Computed values

Within HSE06@PBE, Zn3SeTe2 (space group P3m1, #156) is found to have a theoretical band gap of 1.32 eV. Within PBE, K2ClBr (space group R-3m) (-1.5% uniaxial strain along [11-20]) (remark: without LO-TO splitting) is found to have a highest phonon wavenumber at q = 0 (without LO–TO splitting) of 144 cm⁻¹. Within r²SCAN+D3(BJ), HfZrTi2Se8 (space group P3m1, #156) (+1% (0001) biaxial strain) is found to have an a-axis length of 3.700 Å, a cell parameter along the c axis of 24.21 Å, a density ρ of 5.770 g/cm^3, a mean NN distance of 2.623 Å, a shortest center-to-vertex distance in the Ti coordination polyhedron of 2.584 Å and a distance from Ti to its farthest first-shell neighbor of 2.584 Å. Within r²SCAN, fluorite-type cobalt disilicide (+1.6% equibiaxial strain in (001), other strain components zero) is found to have a density of electronic states g(E) within roughly 0.2 eV on either side of the Fermi level of 0.333 states/eV per atom and an average Fermi velocity of 7.739 10⁵ m/s. Within rev-vdW-DF2, ordered WSe1.5Te0.5 (space group P3m1, #156) (+1% (0001) biaxial strain) is found to have a harmonic mean of the directional hole effective masses of 0.949 m0, an E_strain of 2.606 meV atom⁻¹ and an average of the two in-plane principal stresses (tension taken as positive) of 1.964 GPa. Within r²SCAN, ZrSiO4 (space group Cm) is found to have a density ρ of 2.172 g/cm^3, a mean NN distance of 1.676 Å, an a-axis length of 10.10 Å, a lattice constant b of 5.831 Å, a cell parameter along the c axis of 5.831 Å and a lattice parameter β (conventional cell) of 125.3 °. In the lab, ZrSiO4 (α, I41/amd) shows a density of 4.7 g/cm³. Within SevenNet-l3i5+D3(BJ) (machine-learned potential), InGaAl2O6 (space group R3, #146) (+2% equibiaxial strain in (0001), other strain components zero) is found to have an E_strain of 12.70 meV atom⁻¹ and an average of the two in-plane principal stresses (tension taken as positive) of 9.818 GPa. ordered Mg0.5Zn0.5O (space group Pmn21, #31) (+1% (001) biaxial strain) was studied in PBEsol, where its distance from Zn to its farthest first-shell neighbor equals 1.998 Å and its strain perpendicular to the (001) plane equals -1.135 %. Within PBEsol+D3(BJ)-ATM, Ca2H3PO6 (space group P-62m) (remark: doubtful) is found to have a harmonic mean of the directional hole effective masses of 1.457 m0. Ru2Ni (space group P-3m1, #164) was studied in PBE (remark: without LO-TO splitting), where its highest phonon wavenumber at q = 0 (without LO–TO splitting) equals 243 cm⁻¹. Li2MnV3O8 (space group R-3m, #166) (under 2 GPa pressure) was studied in PBE, where its magnetic moment equals 0.53 μB per atom. Within PBEsol, ordered Ge0.25Si0.75O2 (space group P3, #143) (-1.5% equibiaxial strain in (0001), other strain components zero) is found to have a theoretical min. direct gap of 5.154 eV. MgCd2ZnTe4 (space group Cm, #8) (-1% [001] uniaxial strain) was studied in PBE, where its harmonic mean of the directional hole effective masses equals 0.219 m0, its E_strain equals 0.490 meV atom⁻¹ and its σ_uniaxial (tensile > 0) equals -0.408 GPa. Within r²SCAN+D3(BJ), BrF3 (space group Cmc21) (+1% uniaxial strain along [001]) is found to have an average electron effective mass of 1.50 m0. Within PBE, Au2P3 (space group C2/m, #12) (under 3 GPa pressure) is found to have a distance from Au to its farthest first-shell neighbor of 2.343 Å and a volume change of -3.463 %. Ge2Ti2Te5 (space group P-3m1) (+3% uniaxial strain along [11-20], other dimensions held) was studied in LDA, where its theoretical band gap equals 0.00 eV.